Simulation summary

formula & space group & functional & 11 component of the elastic stiffness tensor in Voigt notation [GPa] & 12 component of the elastic stiffness tensor in Voigt notation [GPa] & 13 component of the elastic stiffness tensor in Voigt notation [GPa] & 22 component of the elastic stiffness tensor in Voigt notation [GPa] & 23 component of the elastic stiffness tensor in Voigt notation [GPa] & 33 component of the elastic stiffness tensor in Voigt notation [GPa] \\
\hline
CaMn2O4 & Pbcm & r2SCAN+U & 198 & 56.9 & 62.9 & 220 & 104 & 313 \\